DFT results

r²SCAN predicts that LaYV2O8 in I-4m2 (remark: doubtful) has a hole effective mass (harmonic mean over directions) of 1.512 mₑ.
HSE gives KY2CuS4 in Cmcm (-1% biaxial strain in the (001) plane) a theoretical minimum direct band gap of 1.956 eV.
Tersoff (force field) predicts that Ge in P4₃2₁2, tetragonal has a G_VRH of 22.03 GPa, a Hill-averaged Young's modulus of 54.13 GPa, a second-order elastic constant C11 of 87.90 GPa, a second-order elastic constant C12 of 36.91 GPa, a second-order elastic constant C13 of 16.67 GPa and a second-order elastic constant C33 of 31.51 GPa. In experiments on Ge (Fd-3m), the shear modulus is 52 GPa (300 K) and the Young's modulus is 138 GPa.
r²SCAN+D3(BJ) predicts that orthorhombic SiSe₂ ((001)-plane biaxial strain: +1.5%) has a lowest Γ-point phonon frequency excluding acoustic modes (imaginary reported as negative) of 46.55 cm^-1.
r²SCAN+rVV10 gives GdYO₂ in R3m, rhombohedral a mean carrier speed at the Fermi energy of 1.942 10⁵ m/s and a maximum atom-resolved spin moment of 6.901 μ_B.
GGA-PBE gives BaSrHf2O6 in P4/mmm (P4/mmm order with 33% unlike pairs) a cell length a of 4.179 Å, a unit-cell parameter c of 8.359 Å, a crystallographic density Dx of 7.710 g cm⁻³ and an average nearest-neighbor distance ⟨dNN⟩ of 2.253 Å.
optB88-vdW gives InGaZnO₄ in R3m, rhombohedral (-4.5% strain along [0001], no Poisson relaxation) a theoretical minimum direct band gap of 1.668 eV. In the lab, unstrained InGaZnO4 (R-3m) shows a band gap of 3.5 eV (single crystal).
SevenNet-l3i5 (machine-learned potential) predicts that Re₂AlB₂ in Cmmm, orthorhombic has an E_f of -0.23 eV atom⁻¹.
MACE-MPA-0 (machine-learned potential) predicts that RuCrCoSi in F-43m, cubic has an E_f of -0.32 eV atom⁻¹.
r²SCAN predicts that Mg₄Cd₃O₇ in R-3m, rhombohedral has a V/N of 10.9 Å³/atom.
PET-OMat-S (machine-learned potential) gives WN in P6₃mc, hexagonal (uniaxial strain ε = +1% along [0001]) (remark: doubtful) a total energy per atom referenced to zero strain of 1.798 meV per atom and a σ (uniaxial, tension positive) of 5.572 GPa.
GGA-PBEsol gives Fe₂PtPdNi₄ in Pmmm, orthorhombic ((001)-plane biaxial strain: -1%) a longest center-to-vertex distance in the Fe coordination polyhedron of 2.570 Å and an εzz (z normal to the (001) plane) of 1.125 %.